orthorhombic CaSn$_{4}$Se$_{6}$(100) surface (Cmm2, #35), 8.7 Å thin film | HSE06 | computed bandgap: 0.00 eV
orthorhombic Ba$_{2}$HgAsBi(100) surface (Cmc2$_{1}$, #36), 4.8 Å thin film | HSE06 | computed bandgap: 1.07 eV
hexagonal CaHSBr(11$\bar{2}$0) surface (P6$_{3}$mc, #186), 8.7 Å thin film | LDA | computed bandgap: 3.82 eV
monoclinic Hf$_{2}$Ti$_{3}$Ge$_{4}$(010) surface (P2$_{1}$/c, #14), 13.7 Å thin film | HISS | computed bandgap: 0.00 eV
orthorhombic Ga$_{2}$GeO$_{5}$(010) surface (Cmcm, #63), 9.8 Å thin film | HISS | computed bandgap: 5.09 eV
cubic ordered Mg$_{1.75}$Cd$_{0.25}$Si (P$\bar{4}$3m, #215) | r²SCAN | computed bandgap: 0.00 eV
monoclinic cadmium diarsenide(010) surface (P2$_{1}$/c, #14), 8.0 Å thin film | HSE06 | computed bandgap: 0.81 eV [expt.: bulk CdAs2 (tetragonal, I4122): band gap = 1.0 eV]
Au2SiTe4, (101) film, about 10 Å thick (on the ordered crystal's own axes) | r²SCAN | computed bandgap: 0.00 eV
monoclinic SrCa$_{3}$Zn(010) surface (Cm, #8), 8.2 Å thin film | HSE12s | computed bandgap: 0.00 eV
orthorhombic GaIn$_{5}$P$_{3}$Sb$_{3}$ (Pmm2, #25) | LAK | computed bandgap: 0.33 eV
monoclinic ordered Hg$_{0.2}$Zn$_{0.8}$S$_{0.4}$Se$_{0.6}$ (Cm, #8) | HSE06 | computed bandgap: 1.85 eV
orthorhombic Ba$_{2}$Au$_{2}$Sn(010) surface (Immm, #71), 12.8 Å thin film | HSE06 | computed bandgap: 0.00 eV
rhombohedral CdSn$_{3}$Se$_{4}$ (R$\bar{3}$m, #166) | HSE06 | computed bandgap: 0.00 eV
cubic Ti$_{6}$Ga$_{2}$C(111) surface (Fm$\bar{3}$m, #225), 14.0 Å thin film | PBEsol+DMFT | computed bandgap: 0.00 eV
tetragonal KAg$_{2}$PSe$_{4}$(100) surface (I$\bar{4}$2m, #121), 10.3 Å thin film | HISS | computed bandgap: 2.38 eV
Ba4Al (I4/m) | HSE12s | computed bandgap: 0.00 eV
orthorhombic CSiGe$_{2}$ (Pmn2$_{1}$, #31) | r2SCAN+rVV10 | computed bandgap: 0.00 eV
orthorhombic ordered In$_{0.6}$Ga$_{0.4}$As$_{0.6}$Sb$_{0.4}$(100) surface (Imm2, #44), 8.6 Å thin film | PBEsol | computed bandgap: 0.59 eV
orthorhombic Ca$_{3}$MgF$_{8}$ (Immm, #71) | mBJ | computed bandgap: 10.23 eV
trigonal SrAs$_{2}$S$_{6}$ (P$\bar{3}$1m, #162) | HSE12 | computed bandgap: 1.43 eV
wolframite indium orthoniobate(001) surface, 10.3 Å thin film | r²SCAN | computed bandgap: 3.18 eV
Ti2Ni (I4/mmm) | r2SCAN+rVV10 | computed bandgap: 0.00 eV
tetragonal Zr$_{2}$Sb (I4/mmm, #139) | HSE06 | computed bandgap: 0.00 eV
orthorhombic HfSiC$_{2}$(010) surface (Pmc2$_{1}$, #26), 6.2 Å thin film | PBEsol | computed bandgap: 0.59 eV